a Si dangling bond back-bonded to three C atoms near the interface of SiO2 on the polar (0001) and (000-1) faces of 4H-SiC (0.8 Å into the 4H-SiC from interface 1, the Si face, (0001), of 4H-SiC against SiO2, total charge 0, reaction: Si-H → bare Si + H in a nearby bond) was studied in HISS (remark: one path at one site in one model; the bonds that change differ from those named; an end point may not be fully relaxed; the reactants have a lower arrangement; the same calculation in HSE06 missed its lab check), where its energy of the initial state relative to the neutral passivated site alone equals 0.07 eV. Within DFT-HSE06, a near-interface N dangling bond back-bonded to two Si for Si2N2O on Si(001) (0.9 Å into the amorphous Si2N2O from interface 1, total charge 0, reaction: N-H → bare N + H in a nearby bond) (remark: one path at one site in one model; the bonds that change differ from those named; not checked against measurements) is found to have an energy of the initial state relative to the neutral passivated site alone of 0.30 eV and an energy of the transition state relative to the neutral passivated site alone of 2.91 eV.